First-principles data

formula, symmetry, case, theory, result
CrMo4, I4/m, -, r2SCAN, D(E) averaged from about 0.2 eV below to about 0.2 eV above EF 0.620 states/eV per atom
AlB2-type zirconium diboride, -, -, PBEsol, min. optical phonon freq. at Γ (imag. as negative) 461.7 cm⁻¹
Sc2InGaN4, R3m, -, PBEsol, min. optical phonon freq. at Γ (imag. as negative) 104.8 cm⁻¹; mean electronic dielectric constant ε∞ 9.902; orientationally averaged refractive index in the long-wavelength limit 3.147
Sn7Ge9, P3m1, -, HISS+SOC, theoretical band-gap energy 0.00 eV
hexagonal Ge2Bi2Te5, P-3m1, -, GW (G0W0@HSE06), theoretical Eg^dir 1.047 eV
LaYTl2S4, P2/m, -, r2SCAN, volume per atom 27.8 Å3/atom
Al3Fe2Mn, P4/mmm, under 4 GPa, HLE17, net magnetic moment μ 1.12 Bohr magnetons per atom
CdMg5O6, P2/m, at the lattice parameters of Mg5ZnO6, r2SCAN, average nearest-neighbor distance 2.062 Å; average distance from the Cd site to its 6 nearest neighbors 2.228 Å